Simulation summary

r2SCAN+rVV10 predicts that one Mo atom on free-standing monolayer h-BN with a four-atom hole (one N and its three neighbours) whose 6 rim atoms each carry one H (remark: this method missed its lab check; a lower state that displaces an atom of the sheet isn't counted) has a binding energy at the most stable site, relative to the free atom (positive = bound) of 0.32 eV, a ΔE at the most stable site vs. bulk Mo of 5.67 eV and an energy of the most strongly bound site measured from the adatom state on the pristine sheet of -0.07 eV. HSE06 on r2SCAN geometries gives an In atom (bonded to 6 O at 2.13 to 2.32 Å) (the lower in coupling of 2 such) in amorphous ternary oxide containing indium and zinc in a mole ratio of 5 to 1 (defect-free, quenched sample 1) (remark: such values missed their lab check, which had only other elements; a learned potential made the glass) an indium-115 quadrupolar coupling C_Q of -174 MHz. RPBE//rev-vdW-DF2 predicts that the reaction Si(CH3)(N(C(CH3)(NCH3))(CH3))* → Me-amd* + SiCH3* on Ru(0001) (Me-amd: N,N'-dimethylacetamidinate) (remark: not checked against measurements) has a reaction energy for separately adsorbed reactants and products of -0.51 eV. scalar-relativistic ωB97M-V predicts that the P + Ru system (two neutral atoms in free space) (lowest electronic state found, head-on collision, by centre-of-mass energy) (remark: not checked against measurements) has a turning-point distance for a collision energy of 1 eV of 1.603 Å, a turning-point distance for a collision energy of 3 eV of 1.542 Å, a turning-point distance for a collision energy of 10 eV of 1.412 Å, a turning-point distance for a collision energy of 30 eV of 1.232 Å, a turning-point distance for a collision energy of 100 eV of 0.999 Å and a turning-point distance for a collision energy of 300 eV of 0.774 Å. r2SCAN + T-matrix and Boltzmann transport gives Mo on the Si site in 4H-SiC (4H polytype, quasi-cubic (k) Si site, neutral, 2 unpaired electrons, averaged over directions) (remark: this method missed its lab check; leaves out scattering by the defect's spin or reorientation) a defect density required to reduce the lattice thermal conductivity by 10% at 300 K of 1.6e+18 per cm³ and a defect density required to reduce the lattice thermal conductivity by 50% at 300 K of 5.1e+19 per cm³. RPBE ΔSCF on r2SCAN+rVV10 geometries predicts that a Si atom (in SiH; bonded to H, and to 3 Ir of the surface) of reacted SiH3 (split into SiH (on Ir) and 2 × H (on Ir)) on bare Ir(111) (coverage 0.98 per nm²) (remark: its lab check passed, but had no case like this; other products may be lower) has a BE(Si 2p3/2) relative to the Fermi edge with single-line experimental calibration of 99.80 eV. r2SCAN gives H_O in low-density a-InGaZnO4 (5.24 g/cm³) (charge -1, with H bonded to Zn at 1.67 Å, In at 1.89 Å, and 2.85 Å from the nearest O) (remark: a learned potential made the glass; this method's wavenumbers just missed their lab check) a highest hydrogen mode frequency, harmonic of 1645 cm-1 and a Bader net charge on hydrogen of -0.44 e. HSE06-D3//r2SCAN+rVV10 gives the H2O + bare siloxane-terminated α-quartz SiO2(0001) system (coverage 0.70 per nm², intact) (remark: not checked against measurements) a binding energy to the surface (negative if bound) of -0.18 eV. optB88-vdW//rev-vdW-DF2 gives MoCp(CO)2(NO) adsorbed on Mo(110) precovered with 11.4 O per nm² (1.75 nm² cell) (remark: the same calculation in rev-vdW-DF2 missed its lab check on clean surfaces; the layer rearranges into a higher form than its reference, and a lower one may exist; the layer has a lower arrangement that the search missed) a ΔE_ads (negative for stable adsorption) of -3.00 eV. r2SCAN+rVV10 predicts that an isolated slab with 6 metal-atom layers built from bulk ferroelectric Pca21 Hf0.5Zr0.5O2 in the (100) orientation (polar axis c, Hf and Zr in alternate planes, bare) (remark: not checked against measurements) has a bulk-normalized polar displacement at the slab center (component along the bulk polarization) of 83 %, a magnitude of the in-plane relative cation–anion displacement in the middle of the slab of 0.240 Å and a polar displacement of cations relative to anions at the film center, toward the positive surface of 0.006 Å. r2SCAN gives a Ga atom (bonded to 4 O; to 5 O without the defect; 2.07 Å from the defect) at an O vacancy holding two H (charge +2; as one H on metal and a hydroxyl; the missing O was bonded to 2 In, 1 Ga and 1 Zn; nearest metals Zn at 2.0 Å, Ga at 2.1 Å, In at 2.5 Å, In at 2.9 Å and Ga at 3.2 Å) in non-crystalline In–Ga–Zn oxide with [In]:[Ga]:[Zn] = 1:2:1 (remark: not checked against measurements; a learned potential made the glass; without the cell's charged background, about 0.2 eV higher per unit of positive charge; with the core hole its sign may differ) an initial-state Ga 1s core-level binding energy shift relative to the Ga average in the defect-free film of 0.35 eV and an initial-state gallium 1s core-electron binding energy minus that of the same atom without the defect of 0.10 eV. r2SCAN+rVV10//rev-vdW-DF2 gives CH3O overlayer on NiAl(110) with both Al and Ni exposed (0.94 nm² cell) (remark: not checked against measurements; the surface itself rearranges; at best metastable in rev-vdW-DF2; may be far too high, as forms that rebuild the surface were set aside) an E_f/adsorbate (mean) at 12.8 per nm², gas references CH4, H2O and H2 of 0.78 eV. DD-PBE0 on HSE06 geometries gives the vacancy-H pair (V_{N}–H_{i}) in β-Si3N4 (space group P63/m) (charge +1, spin 1/2, on the N site with 3 Si at a mean 1.73 Å, about Cs symmetry, nucleus: Si with 1 H at 1.54 Å and 3 N at 1.70 to 1.71 Å, 3.38 Å from the atom with the most spin) (remark: this charge is never the stable one; the isotropic part lacks core polarization) a Fermi-contact hyperfine coupling a for silicon-29 of -251 MHz and an axial spin-dipolar term b of the ²⁹Si A-tensor (A∥ = a_iso + 2b) of -23.5 MHz. r2SCAN+rVV10 predicts that wurtzite ZnO with Mg on 33.3% of the cation sites ((0001) film at +3% biaxial strain, one quasi-random Zn32Mg16O48 cell, single domain) (remark: not checked against measurements) has an e33 of 2.23 C m⁻², an e31 of -0.55 C m⁻², an e15 of -0.35 C m⁻² and an effective e31 of a clamped film of -2.63 C m⁻². PBEsol gives perovskite CaTiO3 with 1 Ti replaced by Ga and 1 O by F in a supercell of 8 formula units (lowest arrangement found, stress-free, space group P1, pseudocubic axes a ≤ b ≤ c) (remark: the same calculation in PBEsol on the r2SCAN+rVV10 structure missed its lab check) an ε_∞ along a of 5.80, a high-frequency dielectric constant along b of 5.83 and a high-frequency dielectric constant along c of 5.61. r2SCAN on HSE06 geometries gives N on O's site next to N on O's site in monoclinic HfO2 (space group P21/c) (charge +1, spin 1/2, on the O site with 3 Hf at a mean 2.08 Å and the O site with 3 Hf at a mean 2.08 Å, about C1 symmetry, nucleus: Hf with 6 O at 2.06 to 2.27 Å and 1 N at 2.20 Å, 3.01 Å from the atom with the most spin) a net unpaired spin inside the atomic Voronoi polyhedron of 0.032 electrons. r2SCAN gives an O atom (bonded to 1 In and 2 Zn; 3.60 Å from the defect) at interstitial H (charge -1; as H on metal; nearest metals In at 1.9 Å, In at 2.0 Å, In at 2.2 Å, Zn at 2.9 Å and In at 3.5 Å) in amorphous In-Ga-Zn oxide (In:Ga:Zn = 5:1:6) (remark: such values missed their lab check; a learned potential made the glass; usually not the lowest form at this charge; includes a lasting rearrangement of the glass; the sign means little, as η is near 1) an oxygen-17 quadrupolar coupling C_Q of -3.05 MHz and a quadrupolar asymmetry parameter η_Q of 0.91. rev-vdW-DF2 predicts that TiF2_ads → TiF_ads + F_ads on aluminum-terminated Al3Ti(110) has a stretched Ti-F bond length in the TS geometry (bond breaking) of 3.34 Å, a magnitude of the imaginary vibrational wavenumber at the saddle point, slab kept rigid of 73 cm-1, a q_ads(TS), net Bader charge of -0.39 e and a zero-point energy correction to the forward activation energy of -0.02 eV. r2SCAN+rVV10 gives Sb adatom on free-standing 1L 1H-WS2 with one V_W point defect (where it lands) (remark: this method missed its lab check) an out-of-plane distance from the center plane of the sheet of 2.67 Å. PBE0-D3(BJ)//ωB97X-D3(BJ) predicts that the gas-phase dissociative ionization e⁻ + BF3(PMe3) → BF2(PMe3) + F⁺ + 2 e⁻ (remark: not checked against measurements) has a 0 K thermochemical limit for the reaction of 24.12 eV. r2SCAN predicts that an O atom (bonded to 1 In, 1 Ga and 1 Zn at 1.83 to 2.11 Å) in non-crystalline In–Ga–Zn oxide with [In]:[Ga]:[Zn] = 2:1:1 (defect-free, quenched sample 7) (remark: such values missed their lab check; a learned potential made the glass) has an oxygen-17 quadrupolar coupling C_Q of 2.92 MHz and a quadrupolar asymmetry parameter η_Q of 0.65. r2SCAN gives an O atom (bonded to 1 In and 2 Ga at 1.80 to 2.06 Å) in amorphous ternary oxide containing indium and gallium in a mole ratio of 1 to 1 (defect-free, quenched sample 4) (remark: such values missed their lab check; a learned potential made the glass) an oxygen-17 quadrupolar coupling C_Q of 5.12 MHz and a quadrupolar asymmetry parameter η_Q of 0.29. HSE06 on r2SCAN geometries gives a Zn atom (bonded to 4 O at 1.88 to 2.17 Å) in non-crystalline In–Ga–Zn oxide with [In]:[Ga]:[Zn] = 2:1:2 (defect-free, quenched sample 1) (remark: such values missed their lab check; a learned potential made the glass) a ⁶⁷Zn NQCC (C_Q) of -28.2 MHz. RPBE gives the Ni self-interstitial in cubic NiSi2 (space group Fm-3m) (remark: the same calculation in r2SCAN missed its lab check on diffusion in compounds) a migration energy barrier of 1.38 eV. r2SCAN gives Cl_i defect in amorphous In-Ga-Zn oxide, cation ratio In:Ga:Zn = 10:1:1 (charge -1, as a chloride ion, with Cl bonded to Zn at 2.37 Å, In at 2.72 Å) (remark: a learned potential made the glass) a harmonic frequency of the defect's highest localized mode with the host clamped of 217 cm-1 and a Bader effective charge of that Cl of -0.69 e. HSE06 on r2SCAN geometries gives an O atom (neighbours Ga at 1.89 Å (which has 4 O), Ga at 1.92 Å (4 O), In at 2.25 Å (5 O), In at 2.53 Å (5 O); 2.51 Å from the defect) at an O vacancy (charge +2; the missing O was bonded to 1 In and 3 Ga; nearest metals In at 2.0 Å, Ga at 2.2 Å, Ga at 2.4 Å, Ga at 2.8 Å and Ga at 3.3 Å) in amorphous ternary oxide containing indium and gallium in a mole ratio of 1 to 5 (remark: such values missed their lab check; a learned potential made the glass; includes a lasting rearrangement of the glass; the sign means little, as η is near 1) an oxygen-17 quadrupolar coupling C_Q of 3.11 MHz and a quadrupolar asymmetry parameter η_Q of 0.90. optB88-vdW//rev-vdW-DF2 gives the reaction Ti(CH3)2(Cp)* → Ti(CH3)(Cp)* + CH3* on N/Ti-terminated TiN(100) (remark: this method puts whole depositions too far uphill) a reaction energy for separately adsorbed reactants and products of 0.59 eV. HISS predicts that Hf on the Al site in α-Al2O3 (space group R-3c) (net spin 0 μB at charge +1 and 1 μB at charge 0) (remark: such barriers missed their lab check, and real ones can be far lower) has an E_b,n (classical, CC diagram, q = +1 before capture) of 0.16 eV and a Marcus electron-capture barrier, q = +1 of 0.16 eV. transition-state theory on CCSD(T)//PBE0-D3(BJ) predicts that the gas-phase reaction RhCp(CO)2 + NH3 → Rh(NH2)(CO)2 + CpH (remark: not checked against measurements; the saddle lies below the separated products; the barrier from the reactants' complex may be much higher) has a base-10 logarithm of the per-molecule reaction rate in s⁻¹ at 200 °C and p(co-reactant) = 100 Pa of -12.6, a base-10 logarithm of the per-molecule reaction rate in s⁻¹ at 300 °C and p(co-reactant) = 100 Pa of -10.0 and a base-10 logarithm of the per-molecule reaction rate in s⁻¹ at 400 °C and p(co-reactant) = 100 Pa of -8.2. PBE0-D3(BJ)//ωB97X-D3(BJ) predicts that the reactant complex of the gas-phase reaction MoH2Cp2 + Si(O)(OSiH3)2 → MoH(OSiH(OSiH3)2)Cp2 (singlet; second reactant: a molecular model of a silanone, which is an Si=O; surface modeled: silica) (remark: not checked against measurements) has a H − H(separated reactants) at 298 K of -115.6 kJ mol⁻¹. r2SCAN predicts that Sb on Si's site next to a vacancy of Si in diamond cubic Si (space group Fd-3m) (net spin 1 μB at charge 0 and 0 μB at charge -1, in a metastable form at charge 0) (remark: the spin is unsure; may be a broken-symmetry spin state; it has rearranged away from the named sites; this method missed its lab check) has an acceptor level (0/1-) above E_v of 0.52 eV and an acceptor level (0/1-) below E_c of 0.25 eV. r2SCAN gives an extra Co atom in organosilicate glass (SiCOH) with one methyl group to each Si (Fermi level at mid-gap) (remark: not checked against measurements; the glass is a bond-switching model; a higher charge may be more stable) an energetically favored charge state of 1 e.